Calculated properties

According to r²SCAN+rVV10 with HSE06 band edges, a Mn-for-Pm substitution (Mn_Pm) in Cs3Pr2PmS6 (C2/m, #12) (optimal growth conditions for forming the defect) has a charge-state +4 formation energy (EF at the VB maximum) of 0.51 eV, a charge-state +3 formation energy (EF at the VB maximum) of -0.10 eV, a charge-state +2 formation energy (EF at the VB maximum) of 0.45 eV and a charge-state +1 formation energy (EF at the VB maximum) of 0.52 eV. At the r²SCAN with HSE06 band edges level, a Ga interstitial (Ga_i) in Ba2Ga6O11 (Pnnm, #58) (optimal growth conditions for forming the defect) shows a charge-state +1 formation energy (EF at the VB maximum) of -0.93 eV. At the r²SCAN with HSE06 band edges level, a Ni-for-Ti substitution (Ni_Ti) in PZT 50/50 (Pb2ZrTiO6) (R3m, #160) (optimal growth conditions for forming the defect) shows a charge-state +2 formation energy (EF at the VB maximum) of 1.07 eV. At the r²SCAN with HSE06 band edges level, a Na-for-Ba substitution (Na_Ba) in mazorite (barium phosphate) (growth environment most conducive to this defect, lattice site 6c (0, 0, 0.21)) shows a charge-state 0 formation energy (EF at the VB maximum) of 1.18 eV. At the r²SCAN with HSE06 band edges level, a Ti interstitial (Ti_i) in PdTiO4 (I41md, #109) (chemical potential limit: equilibrium with host decomposition phases) (remark: further charges may be stable) shows a charge-state +4 formation energy (EF at the VB maximum) of -2.70 eV, a charge-state +3 formation energy (EF at the VB maximum) of -1.16 eV and a charge-state +2 formation energy (EF at the VB maximum) of 0.19 eV. According to r²SCAN with HSE06 band edges, a Gd-for-Sr substitution (Gd_Sr) in SrSnSi3O9 (P-6c2, #188) (optimal growth conditions for forming the defect) has a charge-state +1 formation energy (EF at the VB maximum) of -2.20 eV and a charge-state -1 formation energy (EF at the VB maximum) of 6.95 eV. According to r²SCAN with HSE06 band edges, a Mg-for-Cu substitution (Mg_Cu) in YCuW2O8 (P-1, #2) (optimal growth conditions for forming the defect) (remark: further charges may be stable) has a charge-state +1 formation energy (EF at the VB maximum) of -0.08 eV. At the r²SCAN with HSE06 band edges level, a Mn-for-In substitution (Mn_In) in ordered In0.5Al0.5N (Pmc21, #26) (chemical potential limit: equilibrium with host decomposition phases) shows a charge-state +2 formation energy (EF at the VB maximum) of -0.83 eV, a charge-state +1 formation energy (EF at the VB maximum) of -0.17 eV and a charge-state 0 formation energy (EF at the VB maximum) of 1.07 eV. At the r²SCAN with HSE06 band edges level, a Dy-for-Hf substitution (Dy_Hf) in ordered Hf0.875Ti0.125O2 (P1, #1) (Wyckoff position 1a at (0.97, 0.99, 0.49), chemical potentials most favourable to the defect) shows a charge-state 0 formation energy (EF at the VB maximum) of 1.88 eV and a charge-state -1 formation energy (EF at the VB maximum) of 2.76 eV. At the r²SCAN with HSE06 band edges level, a W-for-As substitution (W_As) in SrAs2O6 (P-31m, #162) (optimal growth conditions for forming the defect) (remark: further charges may be stable) shows a charge-state +1 formation energy (EF at the VB maximum) of -2.01 eV and a charge-state 0 formation energy (EF at the VB maximum) of 1.70 eV. At the r²SCAN with HSE06 band edges level, antisite Mg on the W sublattice (Mg_W) in double perovskite calcium magnesium tungstate (optimal growth conditions for forming the defect) (remark: further charges may be stable) shows a charge-state 0 formation energy (EF at the VB maximum) of 6.68 eV, a charge-state -1 formation energy (EF at the VB maximum) of 8.21 eV, a charge-state -2 formation energy (EF at the VB maximum) of 10.24 eV, a charge-state -3 formation energy (EF at the VB maximum) of 12.29 eV and a charge-state -4 formation energy (EF at the VB maximum) of 15.23 eV. According to r²SCAN with HSE06 band edges, W on Bi's site in Bi2MgO6 (P42/mnm) (in equilibrium with the phases into which the crystal would decompose) (remark: further charges may be stable) has a charge-state +1 formation energy (EF at the VB maximum) of -0.77 eV. According to r²SCAN with HSE06 band edges, a Nb-for-Zr substitution (Nb_Zr) in ordered Zr0.5Ti0.5O2 (P2/c, #13) (optimal growth conditions for forming the defect) (remark: further charges may be stable) has a charge-state +1 formation energy (EF at the VB maximum) of -3.00 eV and a charge-state 0 formation energy (EF at the VB maximum) of 0.59 eV. According to r²SCAN with HSE06 band edges, a Mg-for-In substitution (Mg_In) in double perovskite Sr2InNbO6 (P21/c, #14) (optimal growth conditions for forming the defect) has a charge-state 0 formation energy (EF at the VB maximum) of 1.35 eV. According to r²SCAN with HSE06 band edges, antisite Ca on the Zn sublattice (Ca_Zn) in garnet-type Ca3Zn3Te2O12 (optimal growth conditions for forming the defect) has a charge-state +1 formation energy (EF at the VB maximum) of 0.62 eV. At the r²SCAN with HSE06 band edges level, a La-for-Ba substitution (La_Ba) in beta-K2SO4-type barium orthosilicate (growth environment most conducive to this defect, lattice site 4c (0.01, 0.25, 0.19)) (remark: further charges may be stable) shows a charge-state +1 formation energy (EF at the VB maximum) of -4.16 eV, a charge-state -1 formation energy (EF at the VB maximum) of 7.73 eV, a charge-state -2 formation energy (EF at the VB maximum) of 13.71 eV and a charge-state -3 formation energy (EF at the VB maximum) of 19.85 eV.